DFT results

Calculations on the ligand transfer F* + B(OCH3)3 → OCH3* + BF(OCH3)2, which hands OCH3 to a top Ga atom (originally bonded to 3 F and 2 O) on surface-fluorinated β-Ga2O3(010), 11.6 F nm⁻² (surface unit cell of 1.37 nm²) with rev-vdW-DF2//r2SCAN+rVV10 (remark: r2SCAN+rVV10 missed its lab check on barriers; a higher saddle may lie on the way; a lower path may exist; the saddle may be that of another motion; the surface is metastable, as it has a lower form) yield an activation energy Ea, referenced to the adsorbed state of 1.51 eV, a transition-state energy relative to the separated reactants of -0.12 eV, a backward barrier from the adsorbed product state of 0.11 eV and an overall energy barrier, desorption included (largest energy rise from any state to any later state) of 1.51 eV.